DFT results

Ga6BAs7 (space group R3m), in the Al6BAs7 lattice; DFT (r2SCAN); computed band gap: 0.16 eV